DFT results

| Crystal | Symmetry | Case | Theory | Remark | Result |
|---|---|---|---|---|---|
| Ba2HgMoO6 | Fm-3m | - | MACE-MPA-0 (machine-learned potential) | - | atomic volume 15.7 Å³ per atom |
| CMo3NRu | Imm2 | - | vdW-DF3-opt1 | doubtful: it includes the strain energy of another functional's geometry | formation energy from the elements -0.16 eV per atom |
| ordered Hg0.6Zn0.4S | R3m | - | Stillinger-Weber (force field) | - | single-crystal elastic constant C44 23.14 GPa; Poisson's ratio from the Hill-averaged bulk and shear moduli 0.350; isotropic aggregate V_P 4.298 km s⁻¹; speed of sound (shear waves, polycrystal) 2.063 km s⁻¹; Θ_D (elastic) 243.3 K |
| orthorhombic perovskite O3SrZr | Pnma | +3% biaxial strain parallel to (100), zero out-of-plane strain | HSE06 hybrid DFT | - | calculated band gap E_g 5.02 eV |
| Cu4MnTe4 | I-42m | - | AM05 | doubtful: it includes the strain energy of another functional's geometry | formation energy from the elements 0.01 eV per atom |
| Au3CuNi8 | P-6m2 | at a pressure of 6 GPa | PBEsol+DMFT | - | largest paramagnetic-state d-shell local moment at long times 0.410 μ_B; largest instantaneous d-shell magnetic moment 1.030 μ_B; quasiparticle mass renormalisation 2.496 |
| MnNi2 | P21/m | - | SevenNet-0 (machine-learned potential) | - | G_VRH 50.79 GPa; modulus of elasticity (Hill average) 138.2 GPa; Poisson's ratio from the Hill-averaged bulk and shear moduli 0.361; isotropic aggregate V_P 5.266 km s⁻¹; speed of sound (shear waves, polycrystal) 2.457 km s⁻¹; Θ_D (elastic) 366.6 K |
| SrSnSb2O8 | C2/m | - | r2SCAN meta-GGA | - | formation energy from the elements -1.80 eV per atom |
| MgNi2Te3 | P6_322 | -1.6% (0001) biaxial strain | SCAN | - | calculated band gap E_g 0.00 eV |
| CdSeTe2Zn2 | P3m1 | - | GGA-PBEsol | - | bulk modulus K 49 GPa |
| Ge3Ir2Ni2Si | Pm | +3% (010) biaxial strain | rSCAN | - | N(E) within ~0.2 eV of E_F 0.370 states/eV per atom |
| RbLi3S2 | C2/m | +2.25% biaxial strain in the (100) plane | HSE06 hybrid DFT | - | atomic volume 21.3 Å³ per atom |
| CdSn3S3Te | R3m | - | PET-OMat-S (machine-learned potential) | without LO-TO splitting | maximum zone-center phonon frequency (no LO-TO splitting) 257 cm^-1 |
| Cd2Hg2S3Se | Pmm2 | - | r2SCAN meta-GGA | - | electron effective mass m* 0.06 m_e |
| TaNb2Si6 | I212121 | I212121 order with 67% unlike pairs | PET-MAD-S 1.6 (machine-learned potential) | - | atomic volume 14.4 Å³ per atom |
| In3Al2As4Sb | R3m | - | mTASK | - | electron effective mass m* 0.08 m_e |